r2SCAN gives Ru (elemental ruthenium) (P63/mmc, no. 194) (under a constant hydrostatic tension of 2 GPa, in tension along [2-1-10], other stresses relaxed, stress and strain counted from the hydrostatic state) a strain enthalpy (at 13.8% tensile strain) of 238.1 meV/atom and a strain enthalpy (at 15% tensile strain) of 266.4 meV/atom.